Calculated properties

| Compound | Symmetry | System | Functional | Remark | Result |
|---|---|---|---|---|---|
| germanium | R-3m | at a (111) biaxial strain of +1.6% | DFT (PBE) | - | unit-cell edge length a 4.141 Å; unit cell dimension c 9.928 Å |
| Zn$_2$CdMgO$_4$(010) surface | Cm | 6.7-Å-thick slab | HSE06@PBE | - | calculated E$_{gap}$ 3.0 eV |
| rutile tin(IV) oxide | - | neutral missing Sn atom (v$_\text{Sn}$), 24-atom host supercell | DFT (PBEsol) | doubtful: the moment doesn't fit the electron count, so bands are partly filled on this k-mesh | total spin magnetic moment of the cell 2.68 μ_B; maximum spin magnetic moment on a single atom 0.386 μ_B |
| ordered Cd$_{0.5}$Hg$_{0.5}$Te(11-20) surface | P3m1 | 9.2-Å-thick slab | DFT (PBEsol) | - | calculated E$_{gap}$ 1.2 eV |